DFT results

Task: estimate the r2SCAN+U+rVV10 result for CsCr$_{2}$Cl$_{3}$F$_{3}$ in P$\bar{1}$, #2.
Answer: formation energy -2.3 eV per atom

Q: What does r2SCAN+U give for AgMnO$_{2}$ in I$\bar{4}$2d, #122?
A: The volume is 13 Å³ per atom.